DFT results

According to G0W0@r²SCAN (with r²SCAN's spin-orbit coupling added), ordered Hg0.25Cd0.75Se2 (#148) has a minimum vertical band gap from one-shot GW with spin-orbit coupling of 1.34 eV and a lowest direct bandgap relative to the fundamental bandgap (one-shot GW with spin-orbit interaction) of 0.23 eV. At the G0W0@r²SCAN (with r²SCAN's spin-orbit coupling added) level, Ca2Y2Te5 (P-3m1) shows a minimum vertical band gap from one-shot GW with spin-orbit coupling of 2.81 eV and a lowest direct bandgap relative to the fundamental bandgap (one-shot GW with spin-orbit interaction) of 0.66 eV. According to G0W0@r²SCAN (with r²SCAN's spin-orbit coupling added), AsS3 (#1) has a minimum vertical band gap from one-shot GW with spin-orbit coupling of 3.49 eV and a lowest direct bandgap relative to the fundamental bandgap (one-shot GW with spin-orbit interaction) of 0.41 eV. At the G0W0@r²SCAN (with r²SCAN's spin-orbit coupling added) level, BiSe2 (C2/m) shows a minimum vertical band gap from one-shot GW with spin-orbit coupling of 0.98 eV and a lowest direct bandgap relative to the fundamental bandgap (one-shot GW with spin-orbit interaction) of 0.19 eV. At the G0W0@r²SCAN (with r²SCAN's spin-orbit coupling added) level, GaSiAs (#31) shows a minimum vertical band gap from one-shot GW with spin-orbit coupling of 1.58 eV and a lowest direct bandgap relative to the fundamental bandgap (one-shot GW with spin-orbit interaction) of 0.03 eV. According to G0W0@r²SCAN (with r²SCAN's spin-orbit coupling added), ZrGe8Si3Se24 (#1) has a minimum vertical band gap from one-shot GW with spin-orbit coupling of 2.65 eV and a lowest direct bandgap relative to the fundamental bandgap (one-shot GW with spin-orbit interaction) of 0.08 eV. At the G0W0@r²SCAN (with r²SCAN's spin-orbit coupling added) level, BiRuS (#14) shows a minimum vertical band gap from one-shot GW with spin-orbit coupling of 0.66 eV and a lowest direct bandgap relative to the fundamental bandgap (one-shot GW with spin-orbit interaction) of 0.02 eV. According to G0W0@r²SCAN (with r²SCAN's spin-orbit coupling added), Hg3O(AsO4) (#14) has a minimum vertical band gap from one-shot GW with spin-orbit coupling of 3.08 eV and a lowest direct bandgap relative to the fundamental bandgap (one-shot GW with spin-orbit interaction) of 0.07 eV. According to G0W0@r²SCAN (with r²SCAN's spin-orbit coupling added), K2MoTeF12 (P1) has a minimum vertical band gap from one-shot GW with spin-orbit coupling of 5.37 eV and a lowest direct bandgap relative to the fundamental bandgap (one-shot GW with spin-orbit interaction) of 0.03 eV. According to G0W0@r²SCAN (with r²SCAN's spin-orbit coupling added), CsZn4As3 (#123) has a minimum vertical band gap from one-shot GW with spin-orbit coupling of 0.64 eV and a lowest direct bandgap relative to the fundamental bandgap (one-shot GW with spin-orbit interaction) of 0.00 eV. At the G0W0@r²SCAN (with r²SCAN's spin-orbit coupling added) level, Sr3GeN3 (R-3) shows a minimum vertical band gap from one-shot GW with spin-orbit coupling of 1.23 eV and a lowest direct bandgap relative to the fundamental bandgap (one-shot GW with spin-orbit interaction) of 0.29 eV. At the G0W0@r²SCAN (with r²SCAN's spin-orbit coupling added) level, K3La2V3O12 (#15) shows a minimum vertical band gap from one-shot GW with spin-orbit coupling of 6.22 eV and a lowest direct bandgap relative to the fundamental bandgap (one-shot GW with spin-orbit interaction) of 0.00 eV.